At the PBE+D3(BJ) level, a 2D form of WMoTe₄ [Pm] (2-layer-thick film) shows a mean distance to the nearest neighbour of 2.741 Å, a height between the outermost atoms of 10.88 Å and a mean spacing of the layers of 6.739 Å.
At the DFT (r2SCAN) level, the (10-10) Mg₂Cu₃Si surface [P6₃/mmc] (12.9 Å slab) shows a mean distance to the nearest neighbour of 2.534 Å, a distance between the film's outermost nuclei of 11.52 Å and a shortest distance between two atoms of 2.354 Å.
According to DFT (r2SCAN), the (11-20) surface of In3Ga2P2As3 [R3m] (8.3 Å film) has a mean distance to the nearest neighbour of 2.474 Å, a distance between the film's outermost nuclei of 7.157 Å and a shortest distance between two atoms of 2.315 Å.
According to DFT (PBE), a (100) film of LiAl3 (about 10 Å thick, with Pb for the outermost Al) has a mean distance to the nearest neighbour of 2.768 Å, a height between the outermost atoms of 9.242 Å and a distance from a replaced site to the nearest atom of the rest of the film of 2.760 Å.
According to DFT (PBEsol), the (100) orthorhombic NiGe surface [Pnma] (10.6 Å slab) has a mean distance to the nearest neighbour of 2.343 Å, a distance between the film's outermost nuclei of 9.897 Å and a shortest distance between two atoms of 2.307 Å.
According to DFT (PBEsol), the (001) rock-salt ScN surface [Fm-3m] (4.5 Å slab) has a mean distance to the nearest neighbour of 2.119 Å, a distance between the film's outermost nuclei of 2.119 Å and a shortest distance between two atoms of 2.119 Å.
According to PBE+D3(BJ), a 2D form of Sb₂Se₃ [Pnma] (2-layer-thick film) has a mean distance to the nearest neighbour of 2.673 Å, a height between the outermost atoms of 11.22 Å and a mean spacing of the layers of 5.964 Å.
According to DFT (PBE), the (010) CaTi₂O₅ surface [Pmmn] (11.8 Å slab) has a mean distance to the nearest neighbour of 1.882 Å, a distance between the film's outermost nuclei of 10.24 Å and a shortest distance between two atoms of 1.710 Å.
According to DFT (PBE), the (100) CoGa₃ surface [P4₂/mnm] (9.4 Å slab) has a mean distance to the nearest neighbour of 2.382 Å, a distance between the film's outermost nuclei of 8.188 Å and a shortest distance between two atoms of 2.317 Å.
According to DFT (PBEsol), the (11-20) surface of BaSi2 [P6/mmm] (10.2 Å film) has a mean distance to the nearest neighbour of 2.724 Å, a distance between the film's outermost nuclei of 8.745 Å and a shortest distance between two atoms of 2.363 Å.
According to DFT (PBE), the (11-20) SrCeO₃ surface [P3m1] (7.7 Å slab) has a mean distance to the nearest neighbour of 2.208 Å, a distance between the film's outermost nuclei of 6.092 Å and a shortest distance between two atoms of 2.067 Å.
At the DFT (PBEsol) level, the (101) HfZr₄O₁₀ surface [I4/m] (8.5 Å slab) shows a mean distance to the nearest neighbour of 2.028 Å, a distance between the film's outermost nuclei of 8.265 Å and a shortest distance between two atoms of 1.937 Å.
At the rev-vdW-DF2 level, a 2D form of Sn₂WCrS₈ [Pmm2] (1L nanosheet) shows a mean distance to the nearest neighbour of 2.292 Å, a height between the outermost atoms of 9.066 Å, a lattice constant a of 3.181 Å and a lattice constant b of 9.337 Å.
According to DFT (PBE), the (100) LiMnAsO₄ surface [I-4] (12.4 Å slab) has a mean distance to the nearest neighbour of 1.795 Å, a distance between the film's outermost nuclei of 11.98 Å and a shortest distance between two atoms of 1.677 Å.
According to PBE+D3(BJ), a sheet of TaSn3Se8 [P2/m] (1 layer) has a mean distance to the nearest neighbour of 2.662 Å, a height between the outermost atoms of 3.305 Å, a lattice constant a of 3.723 Å and a lattice constant b of 13.44 Å.
According to DFT (PBE), the (11-20) delta-WN surface [P-6m2] (7.2 Å slab) has a mean distance to the nearest neighbour of 2.139 Å, a distance between the film's outermost nuclei of 5.593 Å and a shortest distance between two atoms of 2.100 Å.